With r2SCAN meta-GGA, we obtain for C_O-H complex near the a-Al2O3/a-In3GaZn2O8 interface (depth in a-In3GaZn2O8 = 2.3 Å, relative to interface 1) (remark: one site in one model; shallow levels aren't counted; the passivant doesn't stay bonded at the defect; includes a wider rearrangement of the stack; its depth differs with its charge) a Fermi-level-independent charge state in the band gap of amorphous In3GaZn2O8 of 7 e.